SevenNet-l3i5 (machine-learned potential) run on ordered Zr0.5Ti0.5O2 (space group Pmmm) finished: average volume per atom = 12.1 A^3/atom
r²SCAN+D3(BJ) run on VSn3Se8 (space group P-3m1) finished: electronic DOS in a window of about ±0.4 eV centered on the Fermi energy = 0.288 states/eV per atom, spin polarisation near the Fermi level = 69.70 %, maximum spin magnetic moment on a single atom = 1.644 μB
r²SCAN run on C3N3V2W4 (space group P3m1), in the unit cell of Nb2W4C3N3 finished: compression modulus = 261 GPa
r²SCAN run on intermetallic Sc8Ru6CoRh (space group Cmmm), +3% uniaxial strain parallel to [010] finished: maximum first-shell bond length around ruthenium = 2.785 angstrom, ⟨ε⊥⟩ = -0.745 %
GGA-PBEsol run on NbPd2Au (space group R-3m) finished: average volume per atom = 15.9 A^3/atom
GGA-PBEsol run on AgBi2ClS3 (space group P2_1/m), +1% biaxial strain parallel to (001) finished: conduction-band effective mass = 0.31 m₀
r²SCAN run on magnesium tin fluoride MgSnF6 (space group P4/mmm), P4/mmm site ordering, fraction of unlike pairs = 33% finished: energy per atom referenced to the Fm-3m atomic arrangement = 282.4 meV atom⁻¹
EAM (force field) run on intermetallic TiTa4Fe5 (space group P4/mmm) finished: average volume per atom = 13.9 A^3/atom